Computed values

Hf4Ir3Zn (space group I4/mmm), neutral antisite iridium on the zinc sublattice (IrZn), 32-atom cell, from the pure elements by MACE-MPA-0 (machine-learned potential) → defect formation energy -1.24 eV
Ca5SbP2 (space group I4/mcm), neutral calcium self-interstitial (Ca_i), 32-atom cell, from the pure elements by r²SCAN → defect formation energy 2.35 eV
Ba3SiO (space group Pnma), neutral Cu interstitial, 40-atom cell, from the pure elements by r²SCAN (remark: doubtful: a label or description may not fit the structure that was computed) → defect formation energy 0.97 eV
Ba2MgAu3Zn4 (space group P-4m2), neutral gold-site vacancy (VAu) (4-fold site), 30-atom cell, from the pure elements by PET-MAD-S 1.6 (machine-learned potential) → defect formation energy 1.78 eV
NiAu4Ag (space group P4/mmm), neutral Au vacancy (next to 4 Ag and 8 Au), 24-atom cell, from the pure elements by r²SCAN → defect formation energy 0.68 eV
ordered TiTa0.5Nb0.5C2 (space group I4/mmm), neutral carbon-site vacancy (VC) (next to 1 Nb, 1 Ta and 4 Ti), 32-atom cell, from the pure elements by r²SCAN → defect formation energy 0.92 eV
CoPtNi6 (space group P4/mmm), neutral Pt-on-Co antisite, 32-atom cell, from the pure elements by SOGGA (remark: doubtful: it includes the strain energy of another functional's geometry) → defect formation energy -0.29 eV
Ta5Ti3C8 (space group C222), neutral titanium-site vacancy (VTi) (site 2 of 2), 32-atom cell, from the pure elements by r2SCAN+SOC (remark: doubtful: it includes the strain energy of another functional's geometry) → defect formation energy 5.91 eV
K2LiAs (space group Cmcm), neutral antisite arsenic on the lithium sublattice (AsLi), 32-atom cell, from the pure elements by GAM (remark: doubtful: it includes the strain energy of another functional's geometry) → defect formation energy 0.19 eV
Nb4VC2N3 (space group Amm2), neutral Nb vacancy (site 2 of 4), 50-atom cell, from the pure elements by SevenNet-l3i5 (machine-learned potential) → defect formation energy 2.67 eV
In5N2P3 (space group Cm), neutral phosphorus-site vacancy (VP) (site 3 of 3), 30-atom cell, from the pure elements by PET-OMat-S (machine-learned potential) → defect formation energy 1.44 eV
Nb2VWC3 (space group R3m), neutral antisite niobium on the tungsten sublattice (Nb_W), 28-atom cell, from the pure elements by rMS-RPBEl (remark: doubtful: it includes the strain energy of another functional's geometry) → defect formation energy -1.82 eV
CaRh2GeP (space group I4mm), neutral antisite phosphorus on the germanium sublattice (PGe), 25-atom cell, from the pure elements by vdW-DF-cx (remark: doubtful: it includes the strain energy of another functional's geometry) → defect formation energy -0.37 eV
ordered W0.8Mo0.2S2 (space group R3m), neutral tungsten-site vacancy (VW) (site 4 of 4), 45-atom cell, from the pure elements by optB88-vdW (remark: doubtful: it includes the strain energy of another functional's geometry) → defect formation energy 5.70 eV
MgZr3N (space group Pmmm), neutral O interstitial, 30-atom cell, from the pure elements by HSE06 (remark: doubtful: it includes the strain energy of another functional's geometry) → defect formation energy -4.69 eV
TaMn4Zn (space group F-43m), neutral antisite zinc on the tantalum sublattice (ZnTa), 24-atom cell, from the pure elements by SCAN+rVV10 (remark: doubtful: it includes the strain energy of another functional's geometry) → defect formation energy 1.93 eV
Ca2RhAl3 (space group R-3m), neutral Rh-on-Al antisite, 24-atom cell, from the pure elements by GGA-PBEsol → defect formation energy -0.51 eV
K2RuBr6 (space group C2/m), neutral bromine-site vacancy (VBr) (2-fold site), 36-atom cell, from the pure elements by GGA-PBEsol → defect formation energy 1.23 eV
TaCuAl2 (space group P4/mmm), neutral antisite copper on the aluminum sublattice (CuAl), 32-atom cell, from the pure elements by GGA-PBEsol → defect formation energy 0.48 eV
TiSiC2 (space group P-4m2), neutral Si vacancy, 32-atom cell, from the pure elements by optB88-vdW (remark: doubtful: it includes the strain energy of another functional's geometry) → defect formation energy 7.33 eV
Ca6Pd2Ge (space group P31m), neutral antisite calcium on the palladium sublattice (CaPd), 27-atom cell, from the pure elements by r²SCAN (remark: doubtful: it includes the strain energy of another functional's geometry) → defect formation energy 3.11 eV
InAl9Sb10 (space group P1), neutral Al vacancy (site 9 of 9), 40-atom cell, from the pure elements by PET-OMAD-S (machine-learned potential) → defect formation energy 2.23 eV
TiIr2In (space group I4/mmm), neutral antisite titanium on the iridium sublattice (TiIr), 32-atom cell, from the pure elements by r²SCAN → defect formation energy 1.09 eV
Ti3CuAl2 (space group P2/m), neutral aluminum-site vacancy (VAl) (site 1 of 3), 24-atom cell, from the pure elements by HSE06 (remark: doubtful: it includes the strain energy of another functional's geometry) → defect formation energy 3.16 eV
MgRuSi4 (space group Fmmm), neutral magnesium-site vacancy (VMg), 24-atom cell, from the pure elements by GGA-PBEsol (remark: doubtful: it relaxed to a cell whose proportions differ from the given one's by over 8%) → defect formation energy 0.91 eV
CdHg6Te7 (space group R3m), neutral Hg interstitial, 42-atom cell, from the pure elements by HSE06 (remark: doubtful: it includes the strain energy of another functional's geometry) → defect formation energy 1.63 eV
ScCuSnS3 (space group Cmc2_1), neutral tin-site vacancy (VSn), 36-atom cell, from the pure elements by GAM (remark: doubtful: it includes the strain energy of another functional's geometry) → defect formation energy 0.79 eV
Nb2MoRu (space group P4/mmm), neutral antisite niobium on the ruthenium sublattice (NbRu), 32-atom cell, from the pure elements by SOGGA (remark: doubtful: it includes the strain energy of another functional's geometry) → defect formation energy 0.29 eV
Ba2Mg4GaSn3 (space group P-4m2), neutral Ba interstitial, 30-atom cell, from the pure elements by HSE06 (remark: doubtful: it includes the strain energy of another functional's geometry) → defect formation energy 1.67 eV
Hf4TiCN4 (space group I4/m), neutral C interstitial, 30-atom cell, from the pure elements by SevenNet-0 (machine-learned potential) → defect formation energy 2.34 eV
MgCd3Sn2O8 (space group Pm), neutral Cd-on-Mg antisite, 56-atom cell, from the pure elements by SevenNet-l3i5+D3(BJ) (machine-learned potential) → defect formation energy 3.20 eV
Mo5RuIrAl (space group Pmm2), neutral antisite molybdenum on the ruthenium sublattice (MoRu), 32-atom cell, from the pure elements by SCAN+rVV10 (remark: doubtful: it includes the strain energy of another functional's geometry) → defect formation energy 0.00 eV